| Formula | Space group | Case | Method | Remark | Calculated smallest direct gap [eV] |
|---|---|---|---|---|---|
| Ge2BiSb3Te8 | #8 | +3% uniaxial strain parallel to [010] | r2SCAN | doubtful: the gap is so narrow that the bands may be crossed or inverted | 0.202 |